Computed values

| compound | symmetry | case | theory | remark | result | measured |
|---|---|---|---|---|---|---|
| intermetallic Fe₂Al | I4/mcm | - | SevenNet-l3i5 (machine-learned potential) | - | lowest optical-branch frequency at the BZ center (negative for an imaginary mode) -129.1 cm-1 | - |
| RuCu7 | P4/mmm | - | PBEsol | - | lowest optical-branch frequency at the BZ center (negative for an imaginary mode) 122.9 cm-1; phonon-induced electrical resistivity parallel to the basal plane at 300 K 20.15 μΩ-cm; c-axis electron-phonon resistivity at 300 K 20.81 μΩ-cm; electron-phonon interaction constant lambda 0.268; 300 K electron mean free path 6.235 nm | - |
| KCsH₂Br₄ | I422 | constrained to the CsKH₂Cl₄ lattice | SevenNet-0+D3(BJ) (machine-learned potential) | - | lowest optical-branch frequency at the BZ center (negative for an imaginary mode) -389.8 cm-1 | - |
| β-Ga₂O₃ | - | +3% equibiaxial strain in (010), other strain components zero | PBEsol | - | lowest optical-branch frequency at the BZ center (negative for an imaginary mode) 103.1 cm-1; average ε∞ 4.352; direction-averaged n(0) 2.086 | unstrained Ga2O3 (C2/m): electronic permittivity 3.61, refractive index 1.88 (single crystal, at 980 nm, higher of two values) |
| intermetallic Ta₂W₄Nb | R3̄m | - | PET-MAD-S 1.6 (machine-learned potential) | - | lowest optical-branch frequency at the BZ center (negative for an imaginary mode) 105.8 cm-1 | - |
| intermetallic Ti₃Zn₂Al | P4/mmm | - | PBEsol | - | lowest optical-branch frequency at the BZ center (negative for an imaginary mode) 113.0 cm-1; phonon-induced electrical resistivity parallel to the basal plane at 300 K 21.88 μΩ-cm; c-axis electron-phonon resistivity at 300 K 50.76 μΩ-cm; electron-phonon interaction constant lambda 0.377; 300 K electron mean free path 4.503 nm | - |
| strontium cadmium lead sulfide Sr₂CdPbS₄ | P2/m | - | PET-OMAD-S (machine-learned potential) | - | lowest optical-branch frequency at the BZ center (negative for an imaginary mode) 48.08 cm-1 | - |
| nickel telluride NiTe | R3̄m | uniaxial [11̄00] strain of +2%, laterally clamped | HSE06+D3(BJ) | - | lowest optical-branch frequency at the BZ center (negative for an imaginary mode) 88.25 cm-1 | - |
| strontium silver oxide SrAgO₂ | P4/mmm | uniaxial strain ε = +0.8% along [001] | HSE06 | - | lowest optical-branch frequency at the BZ center (negative for an imaginary mode) 99.49 cm-1 | - |
| zirconium nickel germanide Zr₄NiGe | I422 | - | MACE-MPA-0 (machine-learned potential) | - | lowest optical-branch frequency at the BZ center (negative for an imaginary mode) 71.51 cm-1 | - |
| Au₂Ni₄MnMgN₂ | I4/mmm | under biaxial strain of -3% in the (100) plane | MACE-MPA-0 (machine-learned potential) | not the ground state | lowest optical-branch frequency at the BZ center (negative for an imaginary mode) 56.41 cm-1 | - |
| D022 VPt3 | I4/mmm | +3% biaxial strain in the (100) plane, other dimensions held | r²SCAN | - | lowest optical-branch frequency at the BZ center (negative for an imaginary mode) 88.68 cm-1 | - |